DFT results

compound  space group  system  method  result
monoclinic TaZr2HfSe8  No. 10  -  DFT-LDA  density of states within about 0.4 eV of the Fermi energy 0.292 states/eV per atom
Al2SeS  -  isolated sheet, -1% in-plane biaxial strain  DFT (PBE)  lowest zone-centre optic mode frequency (negative when imaginary) 70.65 cm-1
monoclinic NbGaO4  No. 14  with the lattice vectors of AlNbO4  HSE06@PBE  theoretical minimum vertical band gap 4.204 eV
hexagonal AlGaSc2O6  No. 187  at p = 4 GPa  RPBE  conduction-band effective mass 0.59 m0